crystal & space group & system & method & remark & result \\
\hline
Cu4GeSe8SnZn2 & C2 & - & hybrid DFT (HSE06) & - & calculated Eg^dir 1.008 eV \\
AlErFe & Amm2 & - & DFT (PBE) & - & volume 17.7 A^3/atom \\
ZnIn3AsSe4 & P1 & P1 order with 39% unlike pairs & DFT (r2SCAN) & - & E_form -0.66 eV/atom \\
S2Se2TaTi & C2/m & - & DFT-LDA & - & density of states N(E) averaged over approximately EF ± 0.2 eV 0.453 states/eV per atom \\
montroydite (HgO) & - & -2.4% biaxial strain parallel to (010), zero out-of-plane strain & LMBJ & doubtful: the result may have an error that comes from the set-up or the analysis & mh* (harmonic average over directions) 2.040 m_0 \\
GeSi5 & P3m1 & - & DFT (PBEsol) & - & E_form 0.02 eV/atom \\
CrCoPt2 & P4/mmm & +3% biaxial strain in the (001) plane & DFT (PBEsol) & doubtful & density of states N(E) averaged over approximately EF ± 0.2 eV 1.103 states/eV per atom; mean carrier speed at the Fermi energy 2.617 10⁵ m/s; spin polarization ratio near the Fermi energy 91.04 %; maximum atom-resolved spin moment 2.722 μB; strain energy Es 26.01 meV per atom; average in-plane stress (tensile positive) 9.528 GPa \\
Ag2HgSeSiTe3 & Cm & - & hybrid DFT (HSE06) & - & calculated Eg^dir 0.836 eV \\
HfPd7 & Fm-3m & under 4.5 GPa & DFT (PBEsol) & - & density of states N(E) averaged over approximately EF ± 0.2 eV 0.881 states/eV per atom \\
NiTi2 & I4/mcm & - & HSE12 & - & calculated band gap Eg 0.00 eV \\
CuHgInTe3 & Cm & - & DFT (PBEsol) & - & volume 31.1 A^3/atom \\
BiPSb2Sc4 & P-3m1 & - & DFT-LDA & doubtful: it includes the strain energy of another functional's geometry & E_form -1.04 eV/atom \\
As4Te3 & R-3m & -1.2% (0001) biaxial strain & r²SCAN+D4 & doubtful: the average over energy may be far from the value at the Fermi level itself, and can even change the other way & density of states N(E) averaged over approximately EF ± 0.2 eV 0.135 states/eV per atom \\
B4Hf2Nb & Immm & - & DFT-LDA & - & E_form -0.86 eV/atom \\
Pd8In & I4/mmm & - & PET-OMat-S (machine-learned potential) & without LO-TO splitting & highest Γ-point phonon frequency 179 cm^-1 \\
Cs2F6LiRh & P-3m1 & uniaxial [11-20] strain of -2% & DFT (PBEsol) & - & mean transverse normal strain 0.534 % \\